First-principles data

## Ir on Ru's site in amorphous Ru50Ta50, mean over sites
DFT-r2SCAN results
remark: not checked against measurements; a learned potential made the glass; only 2 sites gave a value; sites were chosen for an easy hop of the host's atom
attractive interaction energy with a neighbouring Ru vacancy (negative if repulsive): 0.05 eV
activation barrier for a jump into an adjacent vacant Ru site: 0.91 eV

## D022 Al3Ti (I4/mmm), r2SCAN structure
LAK + Boltzmann transport with a constant relaxation time results
remark: the same calculation in r2SCAN missed its lab check on Hall coefficients for a constant mean free path; a component's sign depends on the scattering that is assumed
ordinary RH at 295 K (H ∥ a, low-field limit, negative if electron-like): -0.216 ×10⁻¹⁰ m³/C
low-field ordinary Hall coefficient RH at 295 K for B ∥ c: 1.41 ×10⁻¹⁰ m³/C
ordinary Hall effect (OHE) coefficient averaged over orientations at 295 K (weak field, negative for electrons): 0.325 ×10⁻¹⁰ m³/C

## Cl on O's site in amorphous In-Zn oxide (In:Zn = 2:1)
DFT-r2SCAN results
remark: a learned potential made the glass; not checked against measurements; some sites trap no further electrons; some of its traps are shallow in r2SCAN, and may ionise in a larger cell
standard deviation of the (+1/-1) charge transition level over sites: 0.40 eV

## gas-phase reaction AlCl2(NEt2) → AlCl(NEt2) + Cl
a collision-limit estimate on r²SCAN-D4//PBE0-D3(BJ) results
remark: not checked against measurements
upper bound on log10(k∞/s⁻¹) at 200 °C: -36.1
upper bound on log10(k∞/s⁻¹) at 300 °C: -26.8
upper bound on log10(k∞/s⁻¹) at 400 °C: -20.2